Simulation summary

1. La6SbAs2Br6 (P-31m, No. 162): vdW-DF2 (remark: doubtful: it includes the strain energy of another functional's geometry) energy of mixing from La2SbBr2 and La2AsBr2 in the P-3m1 structure 6.346 meV/atom